Simulation summary

r2SCAN ΔSCF on r2SCAN+rVV10 geometries gives a surface Al atom (bonded to 3 O, and to C of the adsorbate; 0.2 Å below the adsorbate-free surface's top heavy atom) beside reacted GaMe3 (split into C2H6Ga (on O) and CH3 (on Al)) on bare amorphous Al2O3 substrate (adsorbate coverage of 0.90 per nm²) (remark: its lab check passed, but had no case like this; one small patch, and a learned potential made the glass; other products may be lower) an Al 2p3/2 binding energy shift relative to the substrate peak of -1.01 eV, an Al 2p3/2 core-level shift excluding final-state screening, relative to the same line of the substrate of -1.13 eV and a final-state term of ΔEB(Al 2p3/2) relative to the substrate peak of 0.12 eV.
HSE06 ΔSCF on r2SCAN+rVV10 geometries gives a surface Al atom (bonded to 3 N, and to O of the adsorbate; 1.8 Å below the adsorbate-free surface's top heavy atom; one of 2 alike) beside intact adsorbed MoO2Cl2 on AlN(0001) with 3/4 ML of F (1 ML = one per top-layer Al atom) (adsorbate coverage of 1.00 per nm²) (remark: its lab check passed, but had no case like this; the slab has an unscreened polarization field; the slab's own field lowers the top's lines by roughly 0.55 eV against the substrate's; a bond of the surface opens) an Al 2p3/2 binding energy shift relative to the substrate peak of 0.19 eV.